Calculated properties

Crystal & Space group & Case & Theory & Remark & Formation energy per atom [eV atom⁻¹] \\
\hline
MnNb2S6 & C2/m & sheet, 1 layer & HSE & not the ground state; doubtful: it includes the strain energy of another functional's geometry & -0.95 \\
TiRu4Si2Ge & Pmmm & - & GGA-PBEsol & - & -0.66 \\
ZrTiSe2Te2 & Pm & sheet, 1 layer & vdW-DF2 & doubtful: it includes the strain energy of another functional's geometry & -0.87 \\
Fe2Ni & Pnma & - & PET-OMat-S (machine-learned potential) & - & 0.01 \\